First-principles data

Q: What does transition-state theory on HSE06-D3(BJ)//r2SCAN+rVV10 give for the etch step (*N)(*O)2Si(OH) + H2O(g) + H2O(g) → (*O)2Si(OH)2 + *NH + H2O(g) (H2O breaking the Si-N back bond, with a second H2O as the proton's relay) on amorphous Si2N2O with 1.7 NH2, 3.4 OH and 3.4 NH per nm² (at the Si that starts bonded to O at 1.62, O at 1.63, O at 1.63 and N at 1.71 Å, whose 1.71 Å bond breaks, 1.18 nm² cell) (remark: r2SCAN+rVV10 missed its lab check on barriers; a higher saddle may lie on the way; a lower path may exist; its edge-sharing tetrahedra may be unusually reactive; one patch of a glass that a learned potential made; one site of one small amorphous model; the surface is metastable, as it has a lower form)?
A: The log10 of the elementary-step rate constant in s⁻¹ from the adsorbed state at T = 25 °C is -20.2, the log10 of the elementary-step rate constant in s⁻¹ from the adsorbed state at T = 250 °C is -6.8 and the log10 of the elementary-step rate constant in s⁻¹ from the adsorbed state at T = 600 °C is 0.3.

Task: estimate the r2SCAN on HSE06 geometries result for a defect pair of boron at a substitutional site and sulfur at a substitutional site (B_C–S_C) in diamond (C) (charge 0, spin 1/2, about Cs symmetry, nucleus: C with 3 C at 1.51 to 1.54 Å and 1 S at 1.76 Å, 1.76 Å from the atom with the most spin).
Answer: spin-up minus spin-down electron count in the atom's Voronoi cell 0.064 electrons

Q: What does rev-vdW-DF2 give for F adsorbed on Nb(110) (1.6 F atoms/nm², most stable site) (remark: this method missed its lab check on pure metals)?
A: The F adsorption energy relative to gas-phase HF − ½ H2, negative when exothermic is -2.05 eV.

Q: What does r2SCAN+rVV10 give for a surface Co atom (bonded to 9 Co, and to C of the adsorbate; 0.2 Å above the adsorbate-free surface's top heavy atom; one of 3 alike) beside intact adsorbed tricarbonyl(1,3-cyclohexadiene)ruthenium on adsorbate-free Co(0001) (coverage 1.19 per nm²)?
A: The lower end of the Co–Co bond-length range is 2.38 angstrom, the maximum Co–Co bond length is 2.55 angstrom and the Co–C(ads) bond length is 1.93 angstrom.

Task: estimate the r2SCAN result for monoclinic (P21/c) ZrO2 with Sr on 3.12% of the cation sites and Nb on 6.25% of the cation sites (stress-free, one quasi-random Zr29Nb2SrO64 cell) (remark: not checked against measurements).
Answer: one third of the trace of the optical dielectric tensor 4.92

Q: What does r2SCAN+rVV10 on rescaled rev-vdW-DF2 geometries give for subsurface interstitial B under the Si-terminated NbSi2(10-12) surface (1.0 B atoms/nm², most stable site 2.15 to 4.3 Å deep) (remark: the same calculation in rev-vdW-DF2 missed its lab check on pure metals)?
A: The absorption energy of B relative to BH3(g) − 3/2 H2(g) (negative = exothermic) is -0.76 eV and the energy with respect to surface-adsorbed B is 0.41 eV.

Q: What does r2SCAN with semicore states give for a Ga atom (bonded to 4 O at 1.82 to 1.87 Å) in amorphous In-Ga mixed oxide with a molar In-to-Ga ratio of 1:1 (defect-free, quenched sample 7) (remark: such values missed their lab check; a learned potential made the glass)?
A: The C_Q(⁷¹Ga) is 13.2 MHz.

Q: What does r2SCAN+rVV10 give for the band of the twist of BH2 bonded to Si and Sn (mixed with the bend of SiH bonded to B, two Si and Sn; one mode per cell) at the reacting site after the step BH3(g) → BH2* + H* (at the two atoms of one dimer (bare Si and bare Sn)) on silicon (001) (clean, 2x1 reconstruction) (2.4 nm² cell) (remark: the product may have lower forms)?
A: The relative weight of the specified vibration in the band is 77 %.

Q: What does r2SCAN+rVV10//rev-vdW-DF2 give for HCOO adsorbed on Ru(0001) with an O precoverage of 5.9 nm⁻² (1.02 nm² cell) (remark: the same calculation in rev-vdW-DF2 missed its lab check on clean surfaces)?
A: The reaction energy to form it from the gases H2O, CH4 and H2 is 0.96 eV and the change in adsorption energy relative to the clean surface (positive = weaker binding) is 0.22 eV.

Task: estimate the HSE06-D3(BJ)//r2SCAN+rVV10 result for the etch step (*Ge)GeH(OH)2 → *GeH + Ge(OH)2(g) (Ge(OH)2 leaving) on Ge(111), with one H on each top Ge atom (1.25 nm² cell) (remark: not checked against measurements).
Answer: reaction energy with the products still on the surface, before desorption 0.68 eV

Task: estimate the HSE06 result for a defect pair of a substitutional nitrogen impurity at the oxygen site and a substitutional silicon impurity at the yttrium site (N_O–Si_Y) in bixbyite Y2O3 (charge +3, spin 1/2, on the Y site with 6 O at a mean 2.28 Å, about C1 symmetry, nucleus: O with 4 Y at 2.22 to 2.35 Å, 3.12 Å from the atom with the most spin).
Answer: ¹⁷O A-tensor eigenvalue of smallest magnitude -0.23 MHz, ¹⁷O A-tensor eigenvalue of intermediate magnitude -0.36 MHz, ¹⁷O A-tensor eigenvalue of largest magnitude -4.20 MHz and core correction A_1c to the ¹⁷O Fermi-contact hyperfine coupling 0.86 MHz

Q: What does DD-r2SCAN give for interstitial Cu in alpha-Al2O3 (R-3c) (net spin 1 μB at charge +2 and 0 μB at charge +1) (remark: such barriers missed their lab check, and real ones can be far lower)?
A: The Marcus barrier height for hole trapping at the defect with charge +1 is 1.08 eV.